{"formula": "niobium monosulfide", "sg": "P3m1", "case": "Gd replacing Nb, 1 in every 18 substituted", "xc": "PBEsol", "energy of substitution [eV]": -1.07}
{"formula": "famatinite Cu₃S₄Sb", "sg": "I-42m", "case": "Sn replacing Cu (site 2 of 2), 1 in every 12 substituted", "xc": "PET-OMat-S (machine-learned potential)", "energy of substitution [eV]": 0.84}
{"formula": "LaPt₄Ag intermetallic", "sg": "F-43m", "case": "Au replacing Ag, 1 in every 4 substituted", "xc": "r2SCAN", "energy of substitution [eV]": -0.01}
{"formula": "CaLa2CoO6", "sg": "R-3", "case": "Sr substituting for La, 1 in 8", "xc": "r2SCAN", "energy of substitution [eV]": 2.41}
{"formula": "SrMg4Pd2", "sg": "P42/mnm", "case": "Au substituting for Pd, 1 in 8", "xc": "PBEsol", "energy of substitution [eV]": -0.19}
{"formula": "bixbyite In2O3", "sg": "Ia-3", "case": "Ca substituting for In (site 1 of 2), 1 in 16", "xc": "LDA", "remark": "doubtful: it includes the strain energy of another functional's geometry", "energy of substitution [eV]": -1.01}
{"formula": "Y₃Zn₄Al₇ intermetallic", "sg": "C2/m", "case": "Mg replacing Zn (9-fold site), 1 in every 12 substituted", "xc": "BEEF-vdW", "remark": "doubtful: it includes the strain energy of another functional's geometry", "energy of substitution [eV]": 0.68}
{"formula": "GeO₈TiZr₂", "sg": "Cmmm", "case": "P replacing O (next to 1 Ge and 2 Zr), 1 in every 32 substituted", "xc": "r2SCAN", "energy of substitution [eV]": 7.39}
{"formula": "Ag2HgGeSSe3", "sg": "Cm", "case": "Bi substituting for Ge, 1 in 4", "xc": "PBEsol", "energy of substitution [eV]": 0.98}
{"formula": "ZrPtZn₂ intermetallic", "sg": "F-43m", "case": "Ag replacing Zn (next to 4 Pt and 4 Zn), 1 in every 16 substituted", "xc": "BEEF-vdW", "remark": "doubtful: it includes the strain energy of another functional's geometry", "energy of substitution [eV]": 0.66}
{"formula": "yttrium platinum arsenide YPtAs", "sg": "P6₃/mmc", "case": "Hf replacing Y (site 1 of 2), 1 in every 12 substituted", "xc": "PBEsol", "remark": "doubtful", "energy of substitution [eV]": 1.67}
{"formula": "silicon ditelluride", "sg": "C2/c", "case": "B replacing Si, 1 in every 12 substituted", "xc": "HSE06+D3(BJ)", "energy of substitution [eV]": 1.74}
{"formula": "Li₃MgAl₄ intermetallic", "sg": "P-4m2", "case": "Cd replacing Li (14-fold site), 1 in every 12 substituted", "xc": "r2SCAN", "remark": "doubtful: it includes the strain energy of another functional's geometry", "energy of substitution [eV]": 0.89}
{"formula": "AsP3", "sg": "Cm", "case": "Sb substituting for As, 1 in 12", "xc": "rVV10", "energy of substitution [eV]": 0.29}
{"formula": "BiCGeSc₄", "sg": "P2₁/m", "case": "Au replacing Bi, 1 in every 4 substituted", "xc": "MACE-MPA-0 (machine-learned potential)", "energy of substitution [eV]": 0.47}
{"formula": "Cu3Au-type Pt₃Sn", "case": "Sc replacing Sn, 1 in every 8 substituted", "xc": "PBEsol", "energy of substitution [eV]": -2.71}
{"formula": "TiNi4Cu", "sg": "F-43m", "case": "Hf substituting for Ti, 1 in 4", "xc": "r2SCAN", "energy of substitution [eV]": -0.64}
{"formula": "hafnium chromium silicide Hf₂Cr₃Si", "sg": "P6₃/mmc", "case": "Nb replacing Hf, 1 in every 12 substituted", "xc": "HSE06", "remark": "doubtful: it includes the strain energy of another functional's geometry", "energy of substitution [eV]": -0.17}
{"formula": "scandium hafnium boride ScHf₂B₆", "sg": "P-31m", "case": "W replacing Hf, 1 in every 12 substituted", "xc": "r2SCAN", "energy of substitution [eV]": 1.65}
{"formula": "ordered In₀.₂Al₀.₈P", "sg": "I-4m2", "case": "Cd replacing In, 1 in every 5 substituted", "xc": "r2SCAN", "energy of substitution [eV]": 1.35}
{"formula": "PtTe2", "sg": "P-3m1", "case": "Re substituting for Pt, 1 in 9", "xc": "HSE06", "remark": "doubtful: it includes the strain energy of another functional's geometry", "energy of substitution [eV]": 2.28}
{"formula": "Y₂Pt₃Cu intermetallic", "sg": "P6₃/mmc", "case": "Ta replacing Y, 1 in every 12 substituted", "xc": "PET-OMat-S (machine-learned potential)", "energy of substitution [eV]": 2.41}
{"formula": "pyrite platinum pernitride", "case": "vanadium replacing Pt, 1 in every 8 substituted", "xc": "PET-OMat-S (machine-learned potential)", "energy of substitution [eV]": -1.32}
{"formula": "Mg2NiBr6", "sg": "C2/m", "case": "S substituting for Br (next to 2 Mg and 1 Ni), 1 in 18", "xc": "rVV10", "energy of substitution [eV]": 1.74}